First-principles data

compound	space group	case	functional	remark	result	experiment
Hf2Zr2Os2PdPtSb4	C2	(22-1) surface	r2SCAN	may be polar	E_surf 1.69 J m-2	-
NiV3O8	P1	-	r2SCAN+U	without scattering by spins	κ_L along a at 300 K (BTE, r2SCAN+U) 5.41 W/m-K; b-axis κ_L at 300 K from the phonon BTE with r2SCAN+U 4.41 W/m-K; κ_L along c at 300 K (r2SCAN+U, phonon BTE) 4.43 W/m-K; largest principal value of the r2SCAN+U BTE lattice thermal conductivity tensor at 300 K 5.49 W/m-K; average κ_L at 300 K without isotope scattering (r2SCAN+U, phonon BTE) 4.81 W/m-K	-
Tl6Se3I	P21/m	-	r2SCAN+rVV10, from the optical spectrum	-	free-carrier plasma frequency ω_p 1.65 eV	-
ZrSn2O6	Pnnm	temperature: 300	r2SCAN	-	lattice thermal conductivity along the c axis at 300 K (BTE, r2SCAN) 37.44 W/m-K	-
LaYO2Te	I4mm	-	r2SCAN	-	compression modulus 78 GPa	-
K2HgZn2SiTe6	C2/c	-	r2SCAN	-	compression modulus 22 GPa	-
Ag2ZnSiTe4	Pc	temperature: 600, bands: hse06, carriers: electrons, doping: 19	AMSET without the carriers' screening of phonons (r2SCAN's bands fitted to HSE06's, with spin-orbit coupling)	-	AMSET electron drift mobility at T = 600 K 152 cm²/(V s); second-best-axis μ_n at 600 K computed with AMSET 146 cm²/(V s); POP share of the total electron scattering rate at 600 K (pure crystal) 90 %; polar optical phonon scattering rate of electrons in the pure crystal at 600 K 42.2 per ps; electron drift mobility μ computed using AMSET at a carrier density of 10¹⁹ cm⁻³ and 600 K 87 cm²/(V s); n-type electrical conductivity from AMSET at a carrier density of 10¹⁹ cm⁻³ and T = 600 K 140 S/cm	-
Sc4As3S	Cmmm	-	phonons alone in r2SCAN, at 300 K	-	electronic mean free path ℓ at T = 300 K from r²SCAN, with any spin–orbit coupling correction included 13.9 nm; ρ_ph(300 K) 16.65 uOhm cm	-
Zn5Ni2O9	I41/acd	-	r2SCAN+U	-	net magnetization 0.00 μB per atom	-
Sn3W2O9	P-1	(001) surface	r2SCAN	-	E_surf 0.19 J m-2	-
ordered GaSe0.5S0.5	P63mc	-	HSE06	-	HSE06 minimum same-k energy spacing from the lowest conduction band to the next near the conduction band minimum (up to 5 eV) 0.28 eV; limited electron density-of-states effective mass (HSE06) 1.41 m₀	-
Na3Ti4O8	R-3m	-	r2SCAN	-	formation enthalpy -2.84 eV atom⁻¹	-
PtInSb	F-43m	-	r2SCAN+rVV10	-	shear modulus 27 GPa; elastic modulus 76 GPa	-
AlRhO3	R3c	temperature: 300	HSE06	-	largest principal value of the lattice thermal conductivity tensor at 300 K (HSE06, phonon BTE) 40.53 W/m-K; average isotopically pure lattice thermal conductivity at 300 K (BTE, HSE06) 37.96 W/m-K; HSE06-BTE ratio of four-phonon to total scattering for heat-conducting modes at T = 300 K 2.5 %; Λ_50 at 300 K (phonon BTE, HSE06) 97.9 nm; BTE-calculated a-axis lattice thermal conductivity κ_L at T = 300 K at the HSE06 level 36.64 W/m-K; HSE06 phonon thermal conductivity in the b direction at 300 K from Boltzmann transport theory 36.64 W/m-K	-
SrThV2O8	Pc	-	r2SCAN	-	shear modulus 42 GPa; elastic modulus 108 GPa	-
CaO2 (calcium dioxide)	Cmce	-	r2SCAN	-	formation enthalpy -2.13 eV atom⁻¹	CaO2 (CaC2 type, I4/mmm): formation enthalpy -157.5 kcal/mol (298 K)